Computed values

IrSi (space group Pnma), H migration by the interstitial mechanism, at the highest saddle for diffusion in three dimensions, H next to 1 Ir and 2 Si
functional: r²SCAN
closest H-Ir contact: 1.61 angstrom
closest H-Si contact: 1.96 angstrom
H offset from the nearest ideal Ir position: 1.54 angstrom
site-to-site distance d for the H jump: 1.69 angstrom